1. tetragonal SrMn2C2 (I4/mmm): r²SCAN+SOC DOS within ~0.2 eV of E_F 0.351 states/eV per atom, largest single-site spin moment (m_max) 2.149 Bohr magnetons, maximum absolute m_orb over all atomic sites 0.018 Bohr magnetons
2. orthorhombic Zr3Sn (Pmmn): TM DOS within ~0.2 eV of E_F 0.824 states/eV per atom
3. MoAs (P-6m2): hybrid DFT (HSE06) DOS within ~0.2 eV of E_F 0.322 states/eV per atom, Fermi velocity averaged over the Fermi surface 7.172 10⁵ m/s
4. Mo2VC (P63/mmc), on the lattice of Ti2VC: r²SCAN+D3(BJ) DOS within ~0.2 eV of E_F 0.562 states/eV per atom, spin polarisation in the vicinity of the Fermi level 23.01 %, largest single-site spin moment (m_max) 1.259 Bohr magnetons
5. tetragonal ScZn2Si (P4/mmm): DFT-PBEsol DOS within ~0.2 eV of E_F 0.265 states/eV per atom, Fermi velocity averaged over the Fermi surface 8.404 10⁵ m/s, arithmetic mean of the Voigt and Reuss shear moduli 70.65 GPa, VRH-averaged elastic modulus E 171.4 GPa, elastic tensor component C11 191.9 GPa, elastic tensor component C12 71.21 GPa
6. IrGa (Pnma): DFT (LDA) DOS within ~0.2 eV of E_F 0.497 states/eV per atom
7. orthorhombic ZrWN (Imma): DFT (r2SCAN) DOS within ~0.2 eV of E_F 0.403 states/eV per atom, ħω_p (directional average) 4.249 eV, mean ρ_0 × λ over crystal directions 14.61 10⁻¹⁶ Ω m²
8. B2 RhY (Pm-3m): DFT-PBEsol (remark: doubtful) DOS within ~0.2 eV of E_F 0.357 states/eV per atom, Fermi velocity averaged over the Fermi surface 3.722 10⁵ m/s
9. rhombohedral Ca3La2 (R-3m), at 8 GPa: r²SCAN+SOC DOS within ~0.2 eV of E_F 1.214 states/eV per atom
10. orthorhombic WAu3 (Pmmm): DFT (r2SCAN) DOS within ~0.2 eV of E_F 0.550 states/eV per atom, Fermi velocity averaged over the Fermi surface 4.772 10⁵ m/s, ħω_p (directional average) 5.202 eV, mean ρ_0 × λ over crystal directions 11.36 10⁻¹⁶ Ω m²
11. tetragonal Ta2MoC2Si (I4mm): DFT-PBEsol DOS within ~0.2 eV of E_F 0.478 states/eV per atom, arithmetic mean of the Voigt and Reuss shear moduli 120.7 GPa, VRH-averaged elastic modulus E 307.4 GPa, elastic tensor component C11 430.9 GPa, elastic tensor component C12 192.1 GPa, elastic tensor component C13 111.2 GPa
12. tetragonal LaFe2SiP (I4mm): vdW-DF-cx DOS within ~0.2 eV of E_F 0.575 states/eV per atom
13. trigonal VMoSi2C4 (P3m1), same cell size and shape as WMoSi2C4: DFT (r2SCAN) DOS within ~0.2 eV of E_F 0.387 states/eV per atom
14. hexagonal Cr2AlB (P63/mmc), uniaxial [11-20] strain of +1.6%, laterally clamped: DFT (LDA) DOS within ~0.2 eV of E_F 0.858 states/eV per atom, E_strain 2.923 meV/atom, σ_uniaxial (tensile > 0) 5.150 GPa
15. Nb (Fddd), at 9 GPa: WC DOS within ~0.2 eV of E_F 1.043 states/eV per atom, Fermi velocity averaged over the Fermi surface 5.959 10⁵ m/s
16. trigonal SrLaAg2Ga2 (P-3m1): HSE12 (remark: doubtful: it relaxed to a cell whose proportions differ from the given one's by over 8%) DOS within ~0.2 eV of E_F 0.591 states/eV per atom
17. tetragonal YPd4CuGa2 (P4/mmm): HISS+SOC DOS within ~0.2 eV of E_F 0.384 states/eV per atom
18. NbC (P-6m2): DFT-PBEsol DOS within ~0.2 eV of E_F 0.809 states/eV per atom, Fermi velocity averaged over the Fermi surface 3.703 10⁵ m/s
19. ScHfRuCu (F-43m): DFT (LDA) DOS within ~0.2 eV of E_F 0.614 states/eV per atom, Fermi velocity averaged over the Fermi surface 4.354 10⁵ m/s
20. rhombohedral Hf2InN (R3m): DFT (r2SCAN) DOS within ~0.2 eV of E_F 0.356 states/eV per atom, Fermi velocity averaged over the Fermi surface 5.053 10⁵ m/s
21. tetragonal Sr2AuSb (P4/mmm): vdW-DF3-opt1 DOS within ~0.2 eV of E_F 0.313 states/eV per atom, Fermi velocity averaged over the Fermi surface 6.133 10⁵ m/s
22. YPb2 (Cmcm), +1.5% biaxial strain in the (100) plane: DFT (LDA) (remark: doubtful) DOS within ~0.2 eV of E_F 0.483 states/eV per atom
23. tetragonal Ag2CdVTe4 (I-42m), uniaxial [001] strain of -1.5%, laterally clamped: HISS (remark: doubtful: it relaxed to a cell whose proportions differ from the given one's by over 8%) DOS within ~0.2 eV of E_F 0.259 states/eV per atom, spin polarisation in the vicinity of the Fermi level 76.18 %, largest single-site spin moment (m_max) 2.077 Bohr magnetons, E_strain 1.398 meV/atom, σ_uniaxial (tensile > 0) -0.906 GPa
24. TiCu3 (P4/mmm): DFT-PBEsol DOS within ~0.2 eV of E_F 0.720 states/eV per atom, Fermi velocity averaged over the Fermi surface 4.183 10⁵ m/s